Computed values

CsPbClI$_{2}$ (space group Pmmm); DFT-PBEsol; enthalpy of formation -1.28 eV per atom